Simulation summary

1. monoclinic La2CrOsO6 [P21/c]: r²SCAN E_form -2.7 eV atom⁻¹
2. hexagonal SrMn4Sb5 [P-6m2]: r²SCAN E_form -0.4 eV atom⁻¹
3. rhombohedral LaCeAl2O6 [R32]: r2SCAN+U E_form -3.7 eV atom⁻¹
4. triclinic NO3I [P-1]: r2SCAN+rVV10 E_form -0.1 eV atom⁻¹
5. orthorhombic LaCrS3 [Pnma]: r2SCAN+rVV10 E_form -1.8 eV atom⁻¹
6. RbLuF4 [P21/m]: r²SCAN E_form -3.9 eV atom⁻¹
7. trigonal RbSc(SeO4)2 [P-3]: r²SCAN E_form -1.7 eV atom⁻¹
8. tetragonal Tl2NiMnCl6 [P4/mbm]: r2SCAN+U E_form -1.3 eV atom⁻¹